Calculated properties

Formula  Space group  Method  Result
chalcopyrite AgGaSe2  I-42d  AMSET without the carriers' screening of phonons (r2SCAN's bands fitted to HSE06's, with spin-orbit coupling)  peak power factor with electrons at 600 K by AMSET along the best axis 5.3 μW/(cm K²); conductivity with 10¹⁹ electrons per cm³ at 600 K by AMSET 245 S/cm; mobility with 10¹⁹ electrons per cm³ at 600 K by AMSET 153 cm²/(V s)
monoclinic HfTi5N5  #12  r²SCAN  shear modulus 142 GPa; Young's modulus 357 GPa